Simulation summary

1. AlB3N4 in P-4m2, tetragonal: GW (G₀W₀@HSE06) computed direct band gap 5.391 eV
2. RbMgSb in P4/nmm, tetragonal: hybrid DFT (HSE06) computed direct band gap 1.691 eV
3. Zr2Te3SeCl4 in Cm, monoclinic, +3% [100]/[010] shear strain: GLLB-SC computed direct band gap 1.889 eV
4. ScInAlN3 in P3m1, trigonal, -1.5% strain applied along the [1-100] axis: HSE12 computed direct band gap 3.816 eV
5. InGaSb2O8 in P-1, triclinic: DFT-PBEsol computed direct band gap 0.917 eV
6. RbSbO2 in C2/c, monoclinic: DD-PBE0 computed direct band gap 4.106 eV
7. Sr3BeN2O in P4/mmm, tetragonal, fixed Ca3BeN2O cell: hybrid DFT (HSE06) computed direct band gap 2.272 eV
8. MgZn3Se3Te in Amm2, orthorhombic, (001)-plane biaxial strain: -3%: hybrid DFT (HSE06) computed direct band gap 2.087 eV